Simulation summary

We ran DFT-r2SCAN on Cu2 Pd5 Zn2 [Cm, monoclinic] and found that its ε_2 at 3 eV excluding the intraband (Drude) term is 10 and its ε_2 at 5 eV excluding the intraband (Drude) term is 5.9. When Au4 Rh1 Sc1 [C2/m, monoclinic] is calculated with DFT-r2SCAN, the ε_2 at 0.5 eV excluding the intraband (Drude) term is 67, the ε_2 at 0.75 eV excluding the intraband (Drude) term is 64, the ε_2 at 1 eV excluding the intraband (Drude) term is 41, the ε_2 at 1.25 eV excluding the intraband (Drude) term is 27, the ε_2 at 1.5 eV excluding the intraband (Drude) term is 21 and the ε_2 at 2 eV excluding the intraband (Drude) term is 21. We ran DFT-r2SCAN on Cu6 Ga5 Sr3 [Immm, orthorhombic] and found that its ε_2 at 0.5 eV excluding the intraband (Drude) term is 115, its ε_2 at 0.75 eV excluding the intraband (Drude) term is 42, its ε_2 at 1 eV excluding the intraband (Drude) term is 29, its ε_2 at 1.25 eV excluding the intraband (Drude) term is 21, its ε_2 at 1.5 eV excluding the intraband (Drude) term is 17 and its ε_2 at 2 eV excluding the intraband (Drude) term is 13. When Cu1 Pd1 Ti1 [Pnma, orthorhombic] is calculated with DFT-r2SCAN, the ε_2 at 3 eV excluding the intraband (Drude) term is 18 and the ε_2 at 5 eV excluding the intraband (Drude) term is 9.4.